Simulation summary

near-interface dangling-bond defect on a Si atom bonded to three O atoms, in SiO₂ on (001) silicon (model 2), 2.6 Å into the amorphous SiO2 from interface 1, total charge 0, reaction: Si-H + H′2 → Si-H′ + HH′
functional: r²SCAN+rVV10
remark: one path at one site in one model; the same calculation in HSE06 missed its lab check
forward activation energy: 2.73 eV
activation energy of the reverse reaction: 2.71 eV
reaction energy: 0.02 eV

a Si dangling bond (backed by two C and one N) near the interface of nitrided SiO2 on 4H-SiC(11-20), 0.6 Å into the 4H-SiC from interface 1, total charge 0, reaction: Si-H → bare Si + H in a nearby bond
functional: RPBE
remark: one path at one site in one model; the bonds that change differ from those named; the same calculation in HSE06 missed its lab check
forward activation energy: 3.04 eV
activation energy of the reverse reaction: 0.51 eV
reaction energy: 2.53 eV